formula; case; functional; remark; result
hydroxylated m-HfO2(-111) slab with 2.3 singly coordinated and 2.3 bridge-bonded OH groups per nm² of surface; "F atom (in F4HMoO; bonded to Mo; one of 2 alike) of the adsorbed product of the step O-MoF5* + H2O → O-MoF4(OH)* + HF (earlier: MoF6 binds at O-H and loses F as HF), surface coverage 0.76 nm⁻²"; HSE06 ΔSCF on r2SCAN+rVV10 geometries; "its lab check passed, but had no case like this; the product may have lower forms"; binding energy Eb of the fluorine 1s level with respect to the vacuum level of the surface without adsorbates (calibrated to one measured line) 690.48 eV
F-covered α-cristobalite SiO2(101) (F coverage = 4.9 nm⁻²); "surface F atom (bonded to Si; 0.5 Å below the surface's top heavy atom; one of 4 alike)"; r2SCAN ΔSCF on r2SCAN+rVV10 geometries; its lab check passed, but had no case like this; F 1s XPS binding energy on the vacuum scale with single-line experimental calibration 693.37 eV
hydrogen-terminated silicon (111) with one hydrogen atom on each outermost silicon atom; "F atom (bonded to Si of the surface; accepting an H bond from F) of reacted XeF2 (split into Xe (with no bond to the surface), F (on Si) and HF (with H from the slab, with no bond to the surface)), surface coverage 0.87 nm⁻²"; PBEsol ΔSCF on r2SCAN+rVV10 geometries; "its lab check passed, but had no case like this; other products may be lower"; binding energy Eb of the fluorine 1s level with respect to the vacuum level of the surface without adsorbates (calibrated to one measured line) 690.65 eV
amorphous InGaZnO4 with 6.9 OH per nm²; "F atom (in F6Mo; bonded to Mo, and to Zn of the surface) of reacted MoF6 (turned into F6MoO (with O from the slab, on In and Zn)), coverage 0.86 per nm²"; HSE06 ΔSCF on r2SCAN+rVV10 geometries; "its lab check passed, but had no case like this; one small patch, and a learned potential made the glass; the surface is metastable, as it has a lower form; other products may be lower"; binding energy Eb of the fluorine 1s level with respect to the vacuum level of the surface without adsorbates (calibrated to one measured line) 689.92 eV